formula; space group; functional; remark; E_mix (ref. CaZn2Al2 and CaZn2Sn2, both I4/mmm) [meV per atom]
orthorhombic Ca2Zn4AlSn3; #21; SG4; doubtful; 4.096